bare (10-10) surface of AlN, ordered monolayer of the amine C10H6F17N (R-NH2 → RNH2*, R = 1H,1H,2H,2H-perfluorodecyl), coverage 2.16 molecules nm⁻², 1 per surface cell by r2SCAN+rVV10 on rev-vdW-DF2 geometries (remark: not checked against measurements; protons moved, so the layer isn't quite the equation's product) -> reaction energy per molecule relative to the uncoated surface and gas-phase molecules (negative = favorable) -3.72 eV
wurtzite gallium(III) nitride (P63mc), In_Ga defect, electrically neutral by PBEsol (partly with r2SCAN force constants) + T-matrix (remark: not checked against measurements) -> lowest phonon resonance frequency (sharp or broad resonance) in the scattering phase shifts 3.7 THz
gas-phase reaction SnCl2 + (CH3)3CNH2 → Sn((CH3)3CNH)Cl + HCl by ωB97X-D3(BJ) -> Sn–Cl interatomic distance for the bond that reacts in the first reactant 2.35 angstrom, Mayer bond order of the reacting Sn-Cl bond in the first reactant 1.01, Hirshfeld charge q_Sn in reactant 1 0.49 e, second reactant's reacting H–N bond length 1.02 angstrom, Mayer bond order of the reacting H-N bond in the second reactant 0.99
C-doped 2H-MoTe2 (P63/mmc) with 2.08% of Te sites substituted (5.4×10²⁰ cm⁻³), bulk layered compound, periodic impurities in the neutral charge state, lattice vectors from r2SCAN+rVV10 before doping, SOC off by r2SCAN on r2SCAN+rVV10 geometries (remark: not checked against measurements) -> conduction band edge shift ΔEc on doping (lowest split level) -0.237 eV, spectral weight of the lowest level of the split conduction band edge 20 %, change in energy on doping of the second-lowest level arising from the conduction band edge splitting 0.054 eV, spectral weight of the second-lowest CBM-derived level 58 %, energy change from undoped to doped crystal for the third-lowest sublevel of the conduction band minimum 0.132 eV, spectral weight of the third-lowest split conduction-band-edge level 8 %
wurtzite-type GaN with beryllium substituted on 8.33% and zirconium on 8.33% of the cation sites, unstressed, one Ga40Be4Zr4N48 SQS, uniform polarity inversion across the flat-layer hexagonal state by r2SCAN+rVV10 (remark: not checked against measurements) -> ferroelectric switching barrier 365.0 meV per formula unit, ΔE(reversed − initial), same dopant site occupancy -6.0 meV per formula unit, c-axis spontaneous polarization, half the polarization change on switching 129.7 μC cm⁻²
attack of aqueous F⁻, accompanied by NH4⁺, on SiGe (modeled by the GeH3-SiH3 cluster) with rupture of the Ge–Si bond, 3 additional explicit water molecules, 1 M preassociated etchant, direct pathway without adduct formation by r2SCAN-D4/SMD//B3LYP-D4 (remark: this method missed its lab check; the change with temperature is unreliable; rough, as its top isn't a saddle; ωB97M-V's barriers for Ge and SiGe are far above those from measured etch rates) -> decadic logarithm of the Eyring–Polanyi rate per bond in s⁻¹ at 80 °C with the pre-formed etchant complex at 1 mol dm⁻³ -13.5
CH3C(CH2)CH2 adsorbed on Al/Cu-terminated θ-CuAl2(101) by rev-vdW-DF2 (remark: the surface itself rearranges) -> shortest C–Al bond length between adsorbate and surface 2.02 angstrom, shortest C–Cu bond length between adsorbate and surface 2.23 angstrom, max. C-C bond length (adsorbate) 1.50 angstrom
Cu_3/NiSi(010), bare surface, Pnma with b < a and b < c, lowest-energy motif found, surface reactions not excluded by RPBE (remark: the same calculation in r2SCAN+rVV10 missed its lab check; may include a change of the surface itself; it reacts with the surface, and a lower structure may well be missing; the thin slab distorts; the surface is metastable, as it has a lower form) -> cluster binding energy per atom vs. separated adatoms on the surface (positive = bound) -0.09 eV
Rh(OH)2Cl + H2O → Rh(OH)3 + HCl (gas-phase protonolysis) by ωB97X-D3(BJ) -> interatomic distance R(Rh-O) of the newly created bond in the first product 1.82 angstrom, Mayer bond order of the new Rh-O bond in the first product 0.97, Hirshfeld charge of Rh in the first product 0.51 e, new H–Cl bond length in the second product 1.28 angstrom, Mayer's bond order for the new hydrogen-chlorine bond in the second-listed product 0.99
SiF(CH3)3 + HF → SiF2(CH3)2 + CH4 (gas-phase protonolysis) by ωB97M-V//ωB97X-D3(BJ) -> Eckart tunneling coefficient of the highest-lying transition state at 100 °C 1.7, Eckart tunneling coefficient of the highest-lying transition state at 200 °C 1.4, Eckart tunneling coefficient of the highest-lying transition state at 300 °C 1.2, Eckart tunneling coefficient of the highest-lying transition state at 400 °C 1.2
rutile titania, Cr_Ti defect, charge 0, spin 1, about C2 symmetry, nucleus: O with 2 Ti at 1.93 to 1.96 Å and 1 Cr at 1.94 Å, 1.94 Å from the atom with the most spin, mean of 2 alike by r2SCAN on HSE06 geometries -> oxygen-17 quadrupole coupling constant (QCC) -2.39 MHz, Voronoi spin population of the atom 0.012 electrons
zinc-blende SiGe (F-43m), Ir_Si defect, ordered-alloy cell, N↑ − N↓ equivalent to 0 μB with defect charge +1 and 1 μB with defect charge 0 by HSE06 (remark: such values missed their lab check) -> structural relaxation energy of the q = +1 state from the atomic positions of the q = 0 state 0.13 eV, electron–phonon coupling strength (Huang–Rhys factor) in charge state +1, from the geometry of charge state 0 9.9, effective phonon energy ħΩ in charge state +1, along the +1/0 configuration coordinate 13 meV, structural relaxation energy of the q = 0 state from the atomic positions of the q = +1 state 0.12 eV, electron–phonon coupling strength (Huang–Rhys factor) in charge state 0, from the geometry of charge state +1 9.7, effective phonon energy ħΩ in charge state 0, along the +1/0 configuration coordinate 13 meV